r2SCAN+rVV10 gives the reaction Hf-N + H2 → Hf-H + H-N of one molecule with one Hf-N bond in glassy Hf2Si2O5N2 (at one 2.05 Å bond picked for a low product, with the attacked Hf bonded to 3 N and 3 O, and the leaving N to 1 Si and 2 Hf at angles of 116° and 130° to the bond, before the molecule comes) (remark: a learned potential made the glass) a Bader charge of the attacked Hf of 2.53 e and a Bader charge of the leaving N of -1.93 e.